GGA-PBEsol predicts that a (211)-oriented surface of Fe4CoB3 (#140) has a specific surface energy of 3.29 J/m^2.